[r2SCAN+U] orthorhombic In₂VO₅ [Pna2₁, no. 33], for T = 300 K: lattice contribution to the thermal conductivity along a within one grain of size 100 nm = 3.3 W/m·K, b-axis lattice thermal conductivity of a single 100 nm grain = 2.6 W/m·K, single-grain lattice thermal conductivity κl (c axis, 100 nm grain) = 4.0 W/m·K
[r2SCAN+rVV10] CrMo2Se4S2 [Pc], at 300 K (remark: metallic, and in good metals electrons carry most of the heat; the lattice part leaves out scattering by electrons, so may be too high): lattice contribution to the thermal conductivity along a within one grain of size 100 nm = 0.56 W/m·K, b-axis lattice thermal conductivity of a single 100 nm grain = 21 W/m·K, single-grain lattice thermal conductivity κl (c axis, 100 nm grain) = 21 W/m·K
[r2SCAN+U] MnScO3 [P63cm], at 600 K: lattice contribution to the thermal conductivity along a within one grain of size 100 nm = 3.2 W/m·K, b-axis lattice thermal conductivity of a single 100 nm grain = 3.2 W/m·K, single-grain lattice thermal conductivity κl (c axis, 100 nm grain) = 5.0 W/m·K
[r2SCAN+U] monoclinic Sr₆NiRu₂O₁₂ [C2/m, no. 12], for T = 600 K: lattice contribution to the thermal conductivity along a within one grain of size 100 nm = 1.7 W/m·K, b-axis lattice thermal conductivity of a single 100 nm grain = 1.9 W/m·K, single-grain lattice thermal conductivity κl (c axis, 100 nm grain) = 1.6 W/m·K
[r2SCAN meta-GGA] CsCr5S8 [C2/m], at 300 K: lattice contribution to the thermal conductivity along a within one grain of size 100 nm = 2.6 W/m·K, b-axis lattice thermal conductivity of a single 100 nm grain = 10 W/m·K, single-grain lattice thermal conductivity κl (c axis, 100 nm grain) = 2.0 W/m·K
[r2SCAN meta-GGA] montebrasite (LiAl(PO₄)(OH)), for T = 600 K: lattice contribution to the thermal conductivity along a within one grain of size 100 nm = 4.1 W/m·K, b-axis lattice thermal conductivity of a single 100 nm grain = 4.7 W/m·K, single-grain lattice thermal conductivity κl (c axis, 100 nm grain) = 3.7 W/m·K
[r2SCAN meta-GGA] Na2LiAlP2 [Cmce], at 300 K: lattice contribution to the thermal conductivity along a within one grain of size 100 nm = 3.4 W/m·K, b-axis lattice thermal conductivity of a single 100 nm grain = 1.8 W/m·K, single-grain lattice thermal conductivity κl (c axis, 100 nm grain) = 3.2 W/m·K
[r2SCAN meta-GGA] monoclinic AgCuPtO₄ [C2/m, no. 12], for T = 300 K: lattice contribution to the thermal conductivity along a within one grain of size 100 nm = 3.1 W/m·K, b-axis lattice thermal conductivity of a single 100 nm grain = 6.3 W/m·K, single-grain lattice thermal conductivity κl (c axis, 100 nm grain) = 2.9 W/m·K
[r2SCAN meta-GGA] tetragonal Sr₂CuO₂F₂ [I4/mmm, no. 139], for T = 300 K: lattice contribution to the thermal conductivity along a within one grain of size 100 nm = 6.0 W/m·K, b-axis lattice thermal conductivity of a single 100 nm grain = 6.0 W/m·K, single-grain lattice thermal conductivity κl (c axis, 100 nm grain) = 3.3 W/m·K
[r2SCAN+U+rVV10] CdCl2-type CoCl2 [R-3m], at 300 K: lattice contribution to the thermal conductivity along a within one grain of size 100 nm = 6.2 W/m·K, b-axis lattice thermal conductivity of a single 100 nm grain = 6.2 W/m·K, single-grain lattice thermal conductivity κl (c axis, 100 nm grain) = 0.81 W/m·K
[r2SCAN meta-GGA] SrGa2Si2O8 [C2/c], at 300 K: lattice contribution to the thermal conductivity along a within one grain of size 100 nm = 1.1 W/m·K, b-axis lattice thermal conductivity of a single 100 nm grain = 0.99 W/m·K, single-grain lattice thermal conductivity κl (c axis, 100 nm grain) = 0.96 W/m·K
[r2SCAN+rVV10] La2Se3 [P21/m], at 300 K: lattice contribution to the thermal conductivity along a within one grain of size 100 nm = 1.6 W/m·K, b-axis lattice thermal conductivity of a single 100 nm grain = 2.3 W/m·K, single-grain lattice thermal conductivity κl (c axis, 100 nm grain) = 1.3 W/m·K
[r2SCAN meta-GGA] triclinic Yb₂CuGe₄O₁₂ [P1̄, no. 2], for T = 300 K: lattice contribution to the thermal conductivity along a within one grain of size 100 nm = 2.9 W/m·K, b-axis lattice thermal conductivity of a single 100 nm grain = 3.1 W/m·K, single-grain lattice thermal conductivity κl (c axis, 100 nm grain) = 2.9 W/m·K
[r2SCAN+rVV10] orthorhombic CdSnAsP [I2₁2₁2₁, no. 24], for T = 300 K: lattice contribution to the thermal conductivity along a within one grain of size 100 nm = 3.5 W/m·K, b-axis lattice thermal conductivity of a single 100 nm grain = 3.9 W/m·K, single-grain lattice thermal conductivity κl (c axis, 100 nm grain) = 3.4 W/m·K
[r2SCAN+rVV10] monoclinic SnGe₂As₃ [C2/m, no. 12], for T = 600 K: lattice contribution to the thermal conductivity along a within one grain of size 100 nm = 1.1 W/m·K, b-axis lattice thermal conductivity of a single 100 nm grain = 6.4 W/m·K, single-grain lattice thermal conductivity κl (c axis, 100 nm grain) = 1.5 W/m·K
[r2SCAN+rVV10] TiNF [Pmmn], at 300 K: lattice contribution to the thermal conductivity along a within one grain of size 100 nm = 13 W/m·K, b-axis lattice thermal conductivity of a single 100 nm grain = 8.5 W/m·K, single-grain lattice thermal conductivity κl (c axis, 100 nm grain) = 1.5 W/m·K
[r2SCAN meta-GGA] monoclinic GdCu₂O₄ [C2/c, no. 15], for T = 600 K: lattice contribution to the thermal conductivity along a within one grain of size 100 nm = 4.4 W/m·K, b-axis lattice thermal conductivity of a single 100 nm grain = 5.2 W/m·K, single-grain lattice thermal conductivity κl (c axis, 100 nm grain) = 4.4 W/m·K
[r2SCAN+rVV10] orthorhombic K₃LuSb₂ [Ibam, no. 72], for T = 300 K: lattice contribution to the thermal conductivity along a within one grain of size 100 nm = 0.50 W/m·K, b-axis lattice thermal conductivity of a single 100 nm grain = 0.47 W/m·K, single-grain lattice thermal conductivity κl (c axis, 100 nm grain) = 0.88 W/m·K
[r2SCAN meta-GGA] Ba2SrIn2O6 [I4/mmm], at 300 K: lattice contribution to the thermal conductivity along a within one grain of size 100 nm = 2.3 W/m·K, b-axis lattice thermal conductivity of a single 100 nm grain = 2.3 W/m·K, single-grain lattice thermal conductivity κl (c axis, 100 nm grain) = 1.2 W/m·K
[r2SCAN meta-GGA] monoclinic NaTm(SO₄)₂ [P2₁/m, no. 11], for T = 300 K: lattice contribution to the thermal conductivity along a within one grain of size 100 nm = 1.8 W/m·K, b-axis lattice thermal conductivity of a single 100 nm grain = 1.8 W/m·K, single-grain lattice thermal conductivity κl (c axis, 100 nm grain) = 0.74 W/m·K
[r2SCAN meta-GGA] rhombohedral Sc₆SeO₁₂ [R3̄, no. 148], for T = 600 K: lattice contribution to the thermal conductivity along a within one grain of size 100 nm = 2.9 W/m·K, b-axis lattice thermal conductivity of a single 100 nm grain = 2.9 W/m·K, single-grain lattice thermal conductivity κl (c axis, 100 nm grain) = 3.4 W/m·K
[r2SCAN meta-GGA] orthorhombic CdBeSe₂ [Pna2₁, no. 33], for T = 300 K: lattice contribution to the thermal conductivity along a within one grain of size 100 nm = 2.2 W/m·K, b-axis lattice thermal conductivity of a single 100 nm grain = 2.9 W/m·K, single-grain lattice thermal conductivity κl (c axis, 100 nm grain) = 2.6 W/m·K
[r2SCAN meta-GGA] hexagonal Er₃BeCrS₇ [P6₃, no. 173], for T = 600 K: lattice contribution to the thermal conductivity along a within one grain of size 100 nm = 0.64 W/m·K, b-axis lattice thermal conductivity of a single 100 nm grain = 0.64 W/m·K, single-grain lattice thermal conductivity κl (c axis, 100 nm grain) = 1.2 W/m·K
[r2SCAN meta-GGA] Sr4Zr4O11 [P1], at 300 K: lattice contribution to the thermal conductivity along a within one grain of size 100 nm = 1.9 W/m·K, b-axis lattice thermal conductivity of a single 100 nm grain = 1.8 W/m·K, single-grain lattice thermal conductivity κl (c axis, 100 nm grain) = 1.9 W/m·K